Calculated properties

crystal & symmetry & functional & ΔHf [eV per atom] \\
\hline
Mo₃FePtN (molybdenum iron platinum nitride) & P2₁3 & r2SCAN meta-GGA & -0.33 \\
C14H32CaN10O16 & P-1 & r2SCAN+rVV10 & -0.66 \\
Sc₃InO (scandium indium oxide) & Imma & r2SCAN meta-GGA & -1.55 \\
TlKGeSe₃ & C2/m & r2SCAN+rVV10 & -0.72 \\
TaNb6Rh2 & C2/m & r2SCAN meta-GGA & -0.23 \\
intermetallic PdCuAg₂ & P4/mmm & r2SCAN meta-GGA & -0.01 \\
intermetallic Au₃SnBi₂ & Cmcm & r2SCAN+rVV10 & -0.05 \\
Ca₃Ga₃Si₂ (calcium gallium silicide) & Cmcm & r2SCAN meta-GGA & -0.55 \\
NbMnAl2 & P4/mmm & r2SCAN meta-GGA & -0.33 \\
intermetallic Ti₆SnBi & Amm2 & r2SCAN meta-GGA & -0.25 \\
intermetallic Zn₅Al₇ & Pmm2 & r2SCAN meta-GGA & 0.04 \\
NbPd5P & P4/mmm & r2SCAN meta-GGA & -0.43 \\
Pb₂Cu₂Cl₇ (lead copper chloride) & C2/m & r2SCAN+U+rVV10 & -1.00 \\
CsGaH4 & P42/nmc & r2SCAN meta-GGA & -0.28 \\
MoNb₃SeS₇ & R3m & r2SCAN+rVV10 & -1.13 \\
Sr₂YPd₄Sb₃ (strontium yttrium palladium antimonide) & P-4m2 & r2SCAN meta-GGA & -0.93 \\